First-principles data

When an O atom (bonded to 1 In, 1 Ga and 2 Zn; 3.14 Å from the defect) at an O vacancy holding two H (charge 0; as two H on metals; the missing O was bonded to 2 In and 1 Ga; nearest metals Ga at 1.9 Å, In at 2.3 Å, In at 2.3 Å, In at 3.5 Å and Zn at 4.0 Å) in InGaZnO₄ (amorphous, low density, 4.75 g/cm³) is calculated with HSE06 on r2SCAN geometries (remark: such values missed their lab check; a learned potential made the glass), the quadrupole coupling C_Q of ¹⁷O is -3.52 MHz.